Q: What does DD-PBE0 on HSE06 geometries give for the Sn-La pair (SnHf–LaHf) in baddeleyite-type HfO₂ (charge 0, spin 1/2, about C1 symmetry, nucleus: Hf with 7 O at 2.00 to 2.34 Å, 2.17 Å from the atom with the most spin) (remark: the isotropic part lacks core polarization)?
A: The Hf-177 isotropic HFCC is -22.4 MHz and the ¹⁷⁷Hf dipolar HFC A_dip (A∥ = A_iso + 2A_dip) is -0.80 MHz.